At the r2SCAN+rVV10 level, tetragonal CsZnP (cesium zinc phosphide) (P4/nmm) shows a density of 4.92 g/cm³, a formation energy with respect to competing phases of 27 meV/atom and a cohesive energy of 2.52 eV atom⁻¹. At the DFT-HSE06 level, rhombohedral InZnPS (R3m) shows a V/N of 23 Å3/atom. At the DFT-r2SCAN level, rhombohedral TiTa₄C₃ (titanium tantalum carbide) (R3̄m) shows a V/N of 13 Å3/atom. At the phonons at Γ and the response to a field (r2SCAN+rVV10) level, tetragonal Sr₂ZnN₂ (strontium zinc nitride) (I4/mmm) (temperature: 300, bands: hse06, carriers: holes, doping: 19) shows a static dielectric constant used in AMSET of 14.9 and an effective polar phonon energy of 44 meV. According to r2SCAN+rVV10, monoclinic In₂SeS (C2) has a magnetization M of 0.0 μB/atom. According to DFT-r2SCAN, trigonal Zr₂HgN₂Se₂ (P3̄m1) has a density of 7.02 g/cm³, a formation energy with respect to competing phases of 160 meV/atom and a cohesive energy of 5.05 eV atom⁻¹. At the DFT-r2SCAN level, tetragonal Sr-Pd-Cd compound SrPd₂Cd₂ (P4/nmm) shows a magnetization M of 0.0 μB/atom. According to r2SCAN, of the electrons alone, TeO2 (P21/c) has a refractive index anisotropy (Δn) of 0.457 and a real part of the refractive index of 1.923. Experiment gives TeO2 (phase not stated) a refractive index of 2.26 (at 633 nm, circularly polarised light). Experiment gives TeO2 (tellurite, Pbca) a size of the birefringence of 0.35 (single crystal, at 671 nm). At the DFT-PBEsol level, TiCu2Zn (Fm-3m) shows a logarithmically averaged phonon energy ħω_log of 14.7 meV and a λep⟨(ħω)²⟩ of 88 meV². At the DFT-r2SCAN level, Ti2BeGe2 (P4/mbm) shows a V/N of 15 Å3/atom. According to isotropic Eliashberg theory in r2SCAN, TiNb4In (Cmmm) has an isotropic Eliashberg Tc (r2SCAN) of 4.7 K. According to DFT-r2SCAN, rhombohedral Ba₂MgB₂O₆ (R3̄m) has a largest principal effective mass of holes of 6.99 m₀, a VB1–VB2 splitting at the VBM of 0.40 eV, a minimum interband spacing to the next-higher band over near-edge electron states of 0.01 eV and a smallest energy separation to the next band among states near the valence band maximum of 0.21 eV. According to DFT-r2SCAN, ZrCuSiAs-type ZnLaAsO (P4/nmm) has a me* of 0.26 m₀. According to r2SCAN+rVV10, RbHSe (P21/m) has a density of 3.25 g/cm³ and a cohesive energy of 2.78 eV atom⁻¹. According to DD-r2SCANH with spin-orbit coupling, tetragonal RbBr₃ (rubidium tribromide) (P4/mmm) has a calculated bandgap of 2.8 eV. At the a learned potential, Reuss's bound at 300 K, on a structure that the potential relaxed and DFT didn't level, Y3Tc (Pnma) shows a MLIP-predicted bulk modulus (Reuss average) at 300 K of 61.5 GPa. According to r2SCAN+rVV10, rhombohedral ZrTi₂S₆ (zirconium titanium sulfide) (R3̄) has a frequency of the lowest-lying optical mode of 73 cm^-1 and a highest phonon frequency at Γ with the non-analytical term correction of 381 cm^-1. According to PET-MAD scaled to r2SCAN+rVV10, in a cluster expansion on structures that the potential relaxed and DFT didn't, orthorhombic SnAc₂Te₄Se₃ (Ama2) (pair: Se Te) has an order–disorder transition temperature from an MLIP-based cluster expansion scaled to DFT of 3050 K, a degree of antisite disorder at T = 1000 K from an ML-potential cluster expansion rescaled to DFT of 7.3 % and a chemical ordering energy from a cluster expansion fitted to a machine-learning potential and rescaled to DFT of 144 meV/atom. According to r2SCAN+rVV10, tetragonal Y₈Ru₄N₃ (yttrium ruthenium nitride) (P4/mmm) (wavelength: 633, thickness: 10) has a lowest of the three principal plasma energies of 1.03 eV, a second-highest principal plasma energy divided by the highest of 1, a reflectance R at λ = 633 nm of 43 %, a plasmonic quality factor −ε1/ε2 at 633 nm of 0.01, a perceptual lightness L* of 68 and a colour coordinate a* of 4. At the r2SCAN+rVV10 level, tetragonal Li₄PCl (I4₁/a) shows a formation energy per atom of -1.2 eV atom⁻¹. At the DFT-r2SCAN level, tetragonal Sr-Ir-Ga compound SrIr₂Ga₂ (I4/mmm) shows a magnetization M of 0.0 μB/atom. According to r2SCAN+rVV10, cubic KInCl₂ (potassium indium chloride) (Fm3̄m) has a V/N of 27 Å3/atom. At the r2SCAN+rVV10 level, monoclinic La₂O₂(SO₄) (lanthanum oxysulfate) (C2/c) (remark: without LO-TO splitting) shows a maximum zone-center phonon frequency (no LO-TO splitting) of 1148 cm^-1. According to DFT-PBEsol, tetragonal Pt-Cd-In compound PtCdIn (I4/mmm) has an intrinsic (phonon-limited) resistivity along the easy transport direction at 300 K of 8.81 uOhm cm, a ρ_max/ρ_min over crystal directions of 1.01 and an electrical resistivity of a square nanowire 8 nm wide at 300 K of 20.1 uOhm cm. At the DFT-PBEsol level, orthorhombic Mg-Hg-Cd compound Mg₂HgCd (Pmm2) shows an electrical resistivity of a square nanowire 8 nm wide at 300 K of 16.5 uOhm cm. At the phonons alone in PBEsol, at 300 K level, hafnium tin carbide MAX phase shows an electron mean free path λ (300 K) of 10.5 nm. According to a sum over the Fermi surface (r2SCAN on LDA's structure, without spin-orbit coupling), CaTe2Br (Cmcm) has a mean free-carrier plasma frequency ωpl of 6.71 eV, an ωp,min over all directions of 0.13 eV, an intraband plasma frequency maximised over crystal directions of 8.23 eV, an rms electron velocity at the Fermi level of 17.45 10⁵ m/s, a product of bulk resistivity and electron mean free path of 19.1 10⁻¹⁶ Ω m² and a best-axis ρλ product of 12.7 10⁻¹⁶ Ω m². At the DFT-r2SCAN level, tetragonal Li₂GaAlTe₄ (lithium gallium aluminum telluride) (I4̄) shows a formation energy per atom of -0.8 eV atom⁻¹. According to DFT-r2SCAN, tetragonal Nb-Ga-Al compound NbGa₂Al (I4/mmm) has a logarithmically averaged phonon energy ħω_log of 21.4 meV and a λ⟨ω²⟩ (r2SCAN) of 55 meV². At the r2SCAN, harmonic level, orthorhombic LiZnPO₄ (lithium zinc phosphate) (Pnma) shows a lowest Γ-point optical phonon frequency (r2SCAN, negative if imaginary) of 61 cm^-1, an ω_max(Γ) (r2SCAN, no LO-TO splitting) of 1132 cm^-1, a lowest phonon frequency at cell-doubling wave vectors from r2SCAN (negative values denote imaginary modes) of 44 cm^-1, a r2SCAN most negative phonon frequency (0 if no imaginary modes) of 0 cm^-1, an ω_max (r2SCAN) of 1169 cm^-1 and an avg. phonon freq. (DFT, r2SCAN) of 454 cm^-1. According to DFT-r2SCAN, rhombohedral barium titanate has a maximum thickness-extensional electromechanical coupling k_t² of 44.4 %, a piezoelectric charge coefficient d33 along the direction of its maximum of 164.4 pC/N, an e33,max of 5.95 C/m2, a highest e31,f of a substrate-clamped film of 11.00 C/m2, a largest g33 over all crystal orientations of 122.3 mV m/N and a (e31,f²/ε)_max of 111.3 GPa. According to optB86b-vdW, hexagonal Bi₂Ta₃S₆ (bismuth tantalum sulfide) (P6₃/mcm) has a calculated bandgap of 0.0 eV.